Simulation summary

Calculations on the (041) facet of SrAg4Cd (Cmmm) with DFT-r2SCAN yield a vacuum work function of 3.44 eV.
Calculations on the (113) facet of MoNiB2 (Pnma) (spin-paired calculation) with DFT-r2SCAN yield a vacuum work function of 4.73 eV.
Calculations on the (310) facet of Nb3Bi (Pm-3n) with DFT-r2SCAN yield a vacuum work function of 3.84 eV.
Calculations on the (151) facet of Ho2HgPb3 (Cmmm) with DFT-r2SCAN yield a vacuum work function of 3.72 eV.
Calculations on the (111) facet of Mn3Fe (P4/mmm) with DFT-r2SCAN yield a vacuum work function of 4.64 eV.
With DFT-r2SCAN, we obtain for the (10-10) surface of TiMoN2 (P63/mmc) a vacuum work function of 3.64 eV.
Calculations on the (210) facet of OsGa (Pm-3m) with DFT-r2SCAN yield a vacuum work function of 4.69 eV.
With DFT-r2SCAN, we obtain for the (110) facet of Sc3ReO (Cmcm) a vacuum work function of 3.15 eV.
Calculations on the (100) facet of Sc6Ni5 (Immm) (spin-paired calculation) with DFT-r2SCAN yield a vacuum work function of 3.55 eV.
With DFT-r2SCAN, we obtain for the (100) surface of Li2LaTa2O7 (I4/mmm) a vacuum work function of 1.67 eV.
With DFT-r2SCAN, we obtain for the (112) facet of MoCoB (Pnma) (spin-paired calculation) a vacuum work function of 4.81 eV.
With DFT-r2SCAN, we obtain for the (10-11) facet of Hf6ON2 (P-31m) a vacuum work function of 3.11 eV.
Calculations on the (110) facet of quaternary Heusler TiFeCoAl (spin-paired calculation) with DFT-r2SCAN yield a vacuum work function of 4.54 eV.
With DFT-r2SCAN, we obtain for the (013) facet of ZrWMo (Imma) a vacuum work function of 3.92 eV.
With DFT-r2SCAN, we obtain for the (103) facet of TiVW2 (Immm) a vacuum work function of 3.84 eV.
Calculations on the (121) facet of Sc3Ni4Ge4 (Immm) (spin-paired calculation) with r²SCAN+rVV10 yield a vacuum work function of 4.31 eV.